Computed values

Ir [Fm-3m], adsorbed F* on the (111) facet, F adsorbed mid-terrace on unreconstructed vicinal (332), coordinated to 1 terrace Ir, close-packed B-type steps (triangular microfacet), terrace width 12.5 Å, one F per 8.1 Å of step | DFT (PBEsol) | height h above the ideal (unrelaxed) terrace: 1.95 angstrom | shortest F-Ir interatomic distance: 1.95 angstrom